First-principles data

SrMnCl4 (I41/a)
functional: r2SCAN+U
volume: 26 Å³/atom

K2Np4O13 (I4/mmm)
functional: DFT (r2SCAN)
volume: 15 Å³/atom

YMnCo4 (Cmmm)
functional: DFT (r2SCAN)
volume: 15 Å³/atom

KAcSiS4 (P21/m)
functional: HSEsol
volume: 26 Å³/atom

defect chalcopyrite ZnGa2Te4 (I-4)
functional: r2SCAN+rVV10
volume: 30 Å³/atom

CuMnF5 (P-1)
functional: r2SCAN+U
volume: 13 Å³/atom

Zr3Ta5V16 (P-43m), non-spin-polarized
functional: DFT (r2SCAN)
volume: 15 Å³/atom

TlNbS3 (Cmc21)
functional: DFT (r2SCAN)
volume: 25 Å³/atom